First-principles data

Calculations on an ordered monolayer of the phosphonic acid C6H7O3P (R-PO(OH)2 → RPO3H* + ½ H2, R = phenyl) on clean platinum (111) surface (molecules packed at 4.28 per nm², 2 to a cell) with optB88-vdW on rev-vdW-DF2 geometries (remark: not checked against measurements) yield a reaction energy per molecule (from the uncoated surface and the gas, negative if favourable) of -1.35 eV.

Calculations on the surface reaction AlCl₄* → AlCl₃* + Cl* over η2-CuAl(001) (Al/Cu termination, b < c < a setting) with RPBE//rev-vdW-DF2 (remark: this method puts whole depositions too far uphill) yield a reaction energy (each species adsorbed separately) of -0.59 eV.

Calculations on the reaction HfH(cyclo[CCHCHCHCH])CpCl* → HfH(cyclo[CCHCHCHCH])(Cp)* + Cl* on Hf/N-terminated HfN(100) with rev-vdW-DF2 (remark: this method puts whole depositions too far uphill) yield a reaction energy (each species adsorbed separately) of 0.09 eV.

With hybrid DFT (HSE06), we obtain for an adatom of vanadium on free-standing monolayer 2H-MoS2 (remark: such sites, shapes and spins missed their lab check) a net spin moment (charge +2) of 3 μB, a distance from the V atom to its nearest neighbour, S (charge +2) of 2.41 Å, a height of the V atom above the sheet's outer atomic plane (charge +2) of 1.55 Å, a Bader charge of the V atom (charge +2) of 1.36 e, a net spin moment (charge +1) of 4 μB and a distance from the V atom to its nearest neighbour, S (charge +1) of 2.39 Å.

Calculations on interstitial Cu at the Ga core of the perfect 60° dislocation in GaAs [F-43m] (Burgers vector 1/2⟨110⟩, line along ⟨110⟩, glide plane (111), core structure: glide set, with a 5/7 ring and a single period, one defect per 16.0 Å of line) with DFT (r2SCAN) yield a distance from Cu to its nearest atom (at the core, charge -1) of 2.36 Å, a Löwdin charge of Cu (at the core, charge -1) of 0.82 e, a distance of its best site from the core's centre (charge -1) of 0.9 Å and an excess Voronoi volume of its best site in the clean core (charge -1) of 4.3 %.

With HISS, we obtain for O interstitial in an amorphous In-Ga mixed oxide (In:Ga = 1:5 by moles of metal) (site where the defect resides as a peroxide in charge state 0, first O coordinated by Ga (1.87, 2.12 Å), second O by Ga (1.89 Å)) (remark: a learned potential made the glass; not checked against measurements, and a related check on crystals missed; one site in one model; includes a lasting rearrangement of the glass) a transition level below conduction band (0/-2) of 2.00 eV and a transition level above valence band (0/-2) of 2.27 eV.

With harmonic transition-state theory on r2SCAN+rVV10//rev-vdW-DF2, we obtain for the reaction cyclo[C(CH2CH3)CH2CH2CHCH]* → EtCpH* + H* on Al-terminated Ni2Al3(10-11) (EtCpH: 1-ethylcyclopentadiene) (remark: the same calculation in rev-vdW-DF2 missed its lab check on barriers) a log10 of the forward rate constant in s⁻¹ (200 °C) of 2.1, a log10 of the forward rate constant in s⁻¹ (300 °C) of 4.1, a log10 of the forward rate constant in s⁻¹ (400 °C) of 5.5 and a log10 of the backward rate constant in s⁻¹ (300 °C, per site at unit coverages) of 2.5.

With DLPNO-CCSD(T)/CBS//B3LYP-D4 plus ωB97M-V/SMD solvation, we obtain for the aqueous oxidation of the Si-C bond in Si(OH)₂F-CH₃, a cluster model of a low-k organosilicate, by H₂O₂ with F⁻ (multi-step oxidation pathway, 3 extra explicit waters, 1 mol L⁻¹ pre-associated etchant) (remark: this method missed its lab check; the change with temperature is unreliable) a log10 of the Eyring rate per bond in s⁻¹ (80 °C, 1 mol/L of preassociated etchant) of -8.8.